Simulation summary

r2SCAN predicts that GaFeMn4 (C2/m, no. 12) has a largest site-resolved magnetic moment of 3.43 μB, a magnetisation μ_0M of 0.00 T, a spin polarization ratio at the Fermi energy (absolute value) of 0.00 % and a ferromagnetic stabilization energy relative to the lowest competing magnetic order of -170 meV per magnetic atom.

r2SCAN predicts that Au4EuSi2 (Cmmm, no. 65) has a largest site-resolved magnetic moment of 6.75 μB, a magnetisation μ_0M of 0.00 T, a spin polarization ratio at the Fermi energy (absolute value) of 0.00 % and a ferromagnetic stabilization energy relative to the lowest competing magnetic order of -6 meV per magnetic atom.

r2SCAN predicts that TiHf2 (P6_3/mmc, no. 194) has a largest site-resolved magnetic moment of 0.59 μB, a magnetisation μ_0M of 0.00 T, a spin polarization ratio at the Fermi energy (absolute value) of 0.00 % and a ferromagnetic stabilization energy relative to the lowest competing magnetic order of -7 meV per magnetic atom.

r2SCAN predicts that Lu2Se (P6_3/mmc, no. 194) has a largest site-resolved magnetic moment of 0.20 μB, a magnetisation μ_0M of 0.19 T, a spin polarization ratio at the Fermi energy (absolute value) of 53 % and a ferromagnetic stabilization energy relative to the lowest competing magnetic order of 6 meV per magnetic atom.

r2SCAN gives ZrSc (P-6m2, no. 187) a largest site-resolved magnetic moment of 0.14 μB, a magnetisation μ_0M of 0.07 T, a spin polarization ratio at the Fermi energy (absolute value) of 3 % and a ferromagnetic stabilization energy relative to the lowest competing magnetic order of 4 meV per magnetic atom.

r2SCAN gives UMn6Ge6 (Immm) (remark: the magnetic order is undecided) a largest site-resolved magnetic moment of 2.60 μB, a magnetisation μ_0M of 0.706 T, a spin polarization ratio at the Fermi energy (absolute value) of 15 % and a ferromagnetic stabilization energy relative to the lowest competing magnetic order of -25 meV per magnetic atom.

r2SCAN gives Sn2Sc6O (P-3m1, no. 164) (remark: the magnetic order is undecided) a largest site-resolved magnetic moment of 0.36 μB, a magnetisation μ_0M of 0.32 T, a spin polarization ratio at the Fermi energy (absolute value) of 1 % and a ferromagnetic stabilization energy relative to the lowest competing magnetic order of 4 meV per magnetic atom.

r²SCAN+rVV10 predicts that Zr2Y3N4 (P-3m1, no. 164) has a largest site-resolved magnetic moment of 0.12 μB, a magnetisation μ_0M of 0.00 T and a spin polarization ratio at the Fermi energy (absolute value) of 0.00 %.

r2SCAN gives AlCo6Si (P4/mmm, no. 123) a largest site-resolved magnetic moment of 1.96 μB, a magnetisation μ_0M of 1.20 T, a spin polarization ratio at the Fermi energy (absolute value) of 21 % and a ferromagnetic stabilization energy relative to the lowest competing magnetic order of 147 meV per magnetic atom.

r2SCAN predicts that C14 VBe2 (P63/mmc) (remark: the magnetic order is undecided) has a largest site-resolved magnetic moment of 0.71 μB, a magnetisation μ_0M of 0.00 T, a spin polarization ratio at the Fermi energy (absolute value) of 0.00 % and a ferromagnetic stabilization energy relative to the lowest competing magnetic order of 0.0 meV per magnetic atom.

r2SCAN gives In3Co2Fe3 (R3m, no. 160) a largest site-resolved magnetic moment of 3.03 μB, a magnetisation μ_0M of 1.04 T, a spin polarization ratio at the Fermi energy (absolute value) of 48 % and a ferromagnetic stabilization energy relative to the lowest competing magnetic order of 9 meV per magnetic atom.

r2SCAN predicts that AlCo2Tm2 (Immm, no. 71) (remark: 4f moments left out) has a largest site-resolved magnetic moment of 1.07 μB, a magnetisation μ_0M of 0.00 T, a spin polarization ratio at the Fermi energy (absolute value) of 0.00 % and a ferromagnetic stabilization energy relative to the lowest competing magnetic order of -15 meV per magnetic atom.

r2SCAN predicts that Y2Hf2N3 (R-3m) (remark: the magnetic order is undecided) has a largest site-resolved magnetic moment of 0.07 μB, a magnetisation μ_0M of 0.06 T and a spin polarization ratio at the Fermi energy (absolute value) of 9 %.

r2SCAN gives Dy2FeGa6 (Fm-3m) (remark: 4f moments left out) a largest site-resolved magnetic moment of 2.35 μB, a magnetisation μ_0M of 0.16 T, a spin polarization ratio at the Fermi energy (absolute value) of 28 % and a ferromagnetic stabilization energy relative to the lowest competing magnetic order of 16 meV per magnetic atom.

r2SCAN gives MoSc5N6 (C2/m, no. 12) a largest site-resolved magnetic moment of 1.16 μB, a magnetisation μ_0M of 0.00 T, a spin polarization ratio at the Fermi energy (absolute value) of 0.00 % and a ferromagnetic stabilization energy relative to the lowest competing magnetic order of -69 meV per magnetic atom.

r2SCAN predicts that V2Ti3Ge3 (P6_3/mcm, no. 193) has a largest site-resolved magnetic moment of 1.10 μB, a magnetisation μ_0M of 0.00 T, a spin polarization ratio at the Fermi energy (absolute value) of 0.00 % and a ferromagnetic stabilization energy relative to the lowest competing magnetic order of -51 meV per magnetic atom.